Simulation summary

formula  space group  method  remark  mixing energy relative to Pt and Ag in the Fm-3m structure [meV atom⁻¹]
AgPt  #123  r2SCAN+rVV10  doubtful: it includes the strain energy of another functional's geometry  24.35